Calculated properties

At the r2SCAN+rVV10 level, C15H13ClN4O2 (P-1) shows an electron density of states mass of 5.7 m_e, an effective density of conduction states at 300 K of 3.5e+20 per cm³, a distance to the next conduction band of 0.15 eV, a hole mass of 20 m_e, a hole density of states mass of 10 m_e and an effective density of valence states at 300 K of 8.3e+20 per cm³.
According to hybrid DFT (HSE06), Ba2YRhO6 (Fm-3m) has a calculated band gap of 1.05 eV.
According to DFT (r2SCAN), AuAsO4 (C2/c) has a bulk modulus of 28 GPa.
According to DFT (r2SCAN), Li2ErSbS4 (P2/m) (remark: 4f levels left out) has an energy above hull of 30 meV/atom, a density of 4.43 g/cm³ and a formation energy with spin-orbit coupling of -1.424 eV/atom.
At the hybrid DFT (HSE06) level, KPdPS4 (P42/mnm) shows a calculated band gap of 2.64 eV.
According to DFT (r2SCAN), La2Pt6ZnB (R-3m) has a field gradient Vzz (La) of 3.33 ×10²¹ V/m², a field gradient's asymmetry (La) of 0.00, a quadrupole coupling size (La) of 16.6 MHz, a highest NQR line (La) of 3.55 MHz, a field gradient Vzz (Zn) of -10.0 ×10²¹ V/m² and a field gradient's asymmetry (Zn) of 0.00.
At the r2SCAN+rVV10 level, Ir-193 Moessbauer spectrometry of La6Ir2TeSe3 (C2/m) shows an isomer shift against Ir metal (Ir) of 3.67 mm/s.
At the r2SCAN+rVV10 level, La5Si2Bi2 (Cmce) shows a mean Bader charge (La) of 1.29 e, a mean Bader charge (Si) of -1.64 e and a mean Bader charge (Bi) of -1.58 e.
According to DFT (r2SCAN), Au2InAl (P21/m) has an electrons per atom (filled shells, Al 3p) of 2.2 and a band centre from the Fermi level (filled shells, Al 3p) of -4.35 eV.
At the r2SCAN+rVV10 level, RbFe2Te3 (Cmcm) shows a nearest neighbours (Fe–Te) of 2.55 Å and a nearest neighbours (Rb–Te) of 3.77 Å.
According to DFT (r2SCAN), TaNiRh (P63/mmc) has a reflectance (450 nm) of 53 %, a reflectance (550 nm) of 48 %, a reflectance (633 nm) of 46 % and a reflectance (650 nm) of 47 %.
At the r2SCAN+U level, SrCaNiF6 (P-31c) shows a formation energy of -3.54 eV/atom.
According to DFT (r2SCAN), Bi2(SO4)3 (bismuth sulphate) (R-3c) has a mean Bader charge (Bi) of 2.26 e, a mean Bader charge (S) of 4.11 e and a mean Bader charge (O) of -1.40 e.
According to r2SCAN+rVV10, BaSn6Bi2 (C2/m) has a field gradient Vzz (Ba) of 6.36 ×10²¹ V/m², a field gradient's asymmetry (Ba) of 0.13, a quadrupole coupling size (Ba) of 36.3 MHz, a highest NQR line (Ba) of 18.2 MHz, a field gradient Vzz (Bi) of -33.2 ×10²¹ V/m² and a field gradient's asymmetry (Bi) of 0.71.
At the r2SCAN+rVV10 level, AgTe2S4 (C2/m) shows a colour CIELAB (L*) of 72, a colour CIELAB (a*) of 3, a colour CIELAB (b*) of -5 and a colour CIELAB (C*) of 6.
According to DFT (r2SCAN), NpAsS (P21/m) has an elastic constant (C44) of 42.3 GPa, an elastic constant (C55) of 48.4 GPa, an elastic constant (C66) of 86.5 GPa, an elastic constant (C15) of 1.8 GPa, an elastic constant (C25) of -1.9 GPa and an elastic constant (C35) of -1.7 GPa.